Crystal, Symmetry, Theory, Electron effective mass along c [m₀], Electron m* (∥ b) [m₀]
BaMoF5, C2/c, r2SCAN+U, 0.44, 4.1